{"compound": "α-quartz SiO2", "space_group": "P3221", "system": "interstitial Fe, charge +1, spin 3/2, about C2 symmetry, nucleus: O with 2 Si at 1.61 to 1.63 Å, 2.95 Å from the atom with the most spin, mean of 2 alike", "method": "r²SCAN on HSE06 geometries", "remark": "in a test radical the isotropic part was over 25% off the all-electron value", "isotropic hyperfine parameter a for ¹⁷O [MHz]": 1.40, "A_dip(¹⁷O) (A∥ = A_iso + 2A_dip) [MHz]": -0.44}
{"compound": "bixbyite indium oxide", "system": "Mg_{In}–Vac_{In} pair, charge 0, spin 1, on the In site with 6 O at a mean 2.18 Å and the In site with 6 O at a mean 2.19 Å, about C1 symmetry, nucleus: O with 1 O at 1.21 Å, 1.21 Å from the atom with the most spin", "method": "r²SCAN on HSE06 geometries", "remark": "in a test radical the isotropic part was over 25% off the all-electron value", "isotropic hyperfine parameter a for ¹⁷O [MHz]": -57.6, "A_dip(¹⁷O) (A∥ = A_iso + 2A_dip) [MHz]": 42.7}
{"compound": "InGaZnO4 (IGZO)", "space_group": "P2/m", "system": "Cr_{Ga}, Ga and Zn ordered in rows, charge +2, spin 1/2, about Cs symmetry, nucleus: O with 1 Cr at 1.80 Å and 3 In at 2.26 to 2.40 Å, 1.8 Å from the atom with the most spin", "method": "DD-PBE0 on HSE06 geometries", "isotropic hyperfine parameter a for ¹⁷O [MHz]": 0.07, "A_dip(¹⁷O) (A∥ = A_iso + 2A_dip) [MHz]": -8.40, "¹⁷O quadrupole coupling constant [MHz]": -3.16, "spin-up minus spin-down electron count in the atom's Voronoi cell [electrons]": 0.020}
{"compound": "baddeleyite-type hafnium oxide", "system": "Mo_{Hf}, charge -1, spin 3/2, about C1 symmetry, nucleus: O with 3 Hf at 2.12 to 2.24 Å and 1 Mo at 2.23 Å, 2.23 Å from the atom with the most spin", "method": "PBEsol on HSE06 geometries", "isotropic hyperfine parameter a for ¹⁷O [MHz]": -3.63, "A_dip(¹⁷O) (A∥ = A_iso + 2A_dip) [MHz]": 1.33, "¹⁷O quadrupole coupling constant [MHz]": -0.93, "spin-up minus spin-down electron count in the atom's Voronoi cell [electrons]": 0.069}
{"compound": "α-alumina", "space_group": "R-3c", "system": "F_{O}, charge 0, spin 1/2, about C2 symmetry, nucleus: O with 4 Al at 1.86 to 1.99 Å, 1.89 Å from the atom with the most spin, mean of 2 alike", "method": "PBEsol on HSE06 geometries", "remark": "this charge is never the stable one", "isotropic hyperfine parameter a for ¹⁷O [MHz]": -47.8, "A_dip(¹⁷O) (A∥ = A_iso + 2A_dip) [MHz]": -1.63, "¹⁷O quadrupole coupling constant [MHz]": 2.28, "spin-up minus spin-down electron count in the atom's Voronoi cell [electrons]": 0.019}
{"compound": "rutile TiO2", "space_group": "P42/mnm", "system": "Fe on Ti's site, charge +2, spin 2, about Cs symmetry, nucleus: O with 1 Fe at 1.76 Å and 2 Ti at 2.08 to 2.18 Å, 1.76 Å from the atom with the most spin, mean of 2 alike", "method": "PBEsol on HSE06 geometries", "isotropic hyperfine parameter a for ¹⁷O [MHz]": -3.57, "A_dip(¹⁷O) (A∥ = A_iso + 2A_dip) [MHz]": -8.32, "¹⁷O quadrupole coupling constant [MHz]": -3.92, "spin-up minus spin-down electron count in the atom's Voronoi cell [electrons]": 0.287}
{"compound": "zircon-type hafnium silicate", "system": "N_{O}–Vac_{O} pair, charge 0, spin 1/2, about Cs symmetry, nucleus: O with 1 Si at 1.63 Å and 2 Hf at 2.14 to 2.22 Å, 3.5 Å from the atom with the most spin, mean of 2 alike", "method": "PBEsol on HSE06 geometries", "remark": "this charge is never the stable one", "isotropic hyperfine parameter a for ¹⁷O [MHz]": -6.38, "A_dip(¹⁷O) (A∥ = A_iso + 2A_dip) [MHz]": -2.65, "¹⁷O quadrupole coupling constant [MHz]": -2.34, "spin-up minus spin-down electron count in the atom's Voronoi cell [electrons]": 0.032}
{"compound": "wurtzite zinc oxide", "system": "Vac_{Zn}, charge 0, spin 1, about Cs symmetry, nucleus: O with 3 Zn at 2.00 to 2.01 Å, with the most spin, mean of 2 alike", "method": "PBEsol on HSE06 geometries", "isotropic hyperfine parameter a for ¹⁷O [MHz]": -8.43, "A_dip(¹⁷O) (A∥ = A_iso + 2A_dip) [MHz]": -27.2, "¹⁷O quadrupole coupling constant [MHz]": -2.57, "spin-up minus spin-down electron count in the atom's Voronoi cell [electrons]": 0.403}
{"compound": "rutile GeO2", "space_group": "P42/mnm", "system": "F on O's site next to a vacancy of Ge, charge -2, spin 1/2, about Cs symmetry, nucleus: O with 2 Ge at 1.91 Å, with the most spin", "method": "PBEsol on HSE06 geometries", "isotropic hyperfine parameter a for ¹⁷O [MHz]": -19.4, "A_dip(¹⁷O) (A∥ = A_iso + 2A_dip) [MHz]": -83.4, "¹⁷O quadrupole coupling constant [MHz]": -5.89, "spin-up minus spin-down electron count in the atom's Voronoi cell [electrons]": 0.567}
{"compound": "HfZrO4 (HZO)", "space_group": "Pc", "system": "O_{i}–O_{i} pair, polar orthorhombic phase, Hf and Zr in alternate (001) planes, charge -1, spin 1/2, about C1 symmetry, nucleus: O with 1 O at 1.43 Å, 2 Zr at 2.09 to 2.14 Å and 1 Hf at 2.69 Å, part of the defect, 3.09 Å from the atom with the most spin", "method": "PBEsol on HSE06 geometries", "remark": "this charge is never the stable one", "isotropic hyperfine parameter a for ¹⁷O [MHz]": -0.22, "A_dip(¹⁷O) (A∥ = A_iso + 2A_dip) [MHz]": -0.55, "¹⁷O quadrupole coupling constant [MHz]": -16.6, "spin-up minus spin-down electron count in the atom's Voronoi cell [electrons]": 0.002}
{"compound": "monoclinic zirconia", "space_group": "P21/c", "system": "C_{i}, charge +1, spin 1/2, about C1 symmetry, nucleus: O with 1 C at 1.40 Å and 3 Zr at 2.19 to 2.41 Å, 1.4 Å from the atom with the most spin", "method": "PBEsol on HSE06 geometries", "remark": "this charge is never the stable one", "isotropic hyperfine parameter a for ¹⁷O [MHz]": -10.6, "A_dip(¹⁷O) (A∥ = A_iso + 2A_dip) [MHz]": -14.9, "¹⁷O quadrupole coupling constant [MHz]": -6.41, "spin-up minus spin-down electron count in the atom's Voronoi cell [electrons]": 0.096}
{"compound": "beta-Ga2O3", "space_group": "C2/m", "system": "Si on Ga's site next to a vacancy of Ga, charge -1, spin 1/2, on the Ga site with 4 O at a mean 1.84 Å and the Ga site with 4 O at a mean 1.84 Å, about Cs symmetry, nucleus: O with 3 Ga at 2.01 to 2.07 Å, with the most spin", "method": "HSE06", "remark": "this charge is never the stable one", "isotropic hyperfine parameter a for ¹⁷O [MHz]": -51.0, "A_dip(¹⁷O) (A∥ = A_iso + 2A_dip) [MHz]": -128, "¹⁷O quadrupole coupling constant [MHz]": -14.0, "EFG asymmetry parameter η": 0.02, "spin-up minus spin-down electron count in the atom's Voronoi cell [electrons]": 0.859, "l = 0 projected spin population in the atom's PAW sphere [electrons]": 0.013}